Formula & Space group & Method & V/N [A^3/atom] \\
\hline
AlThTe$_{3}$ & R$\bar{3}$ & r2SCAN+rVV10 & 36.0 \\